{"formula": "In2CuSn", "sg": "P3m1", "xc": "SevenNet-l3i5 (machine-learned potential)", "remark": "doubtful: it relaxed to a cell whose proportions differ from the given one's by over 8%", "formation energy from the elements [eV per atom]": 0.10}
{"formula": "HfZr3O8", "sg": "P-4m2", "xc": "PBE", "atomic volume [Å³/atom]": 11.5}